Calculated properties

| Formula | Space group | Theory | Formation enthalpy [eV/atom] |
|---|---|---|---|
| triclinic C50H48N6Se2 | #2 | r2SCAN+D3(BJ) | 0.00 |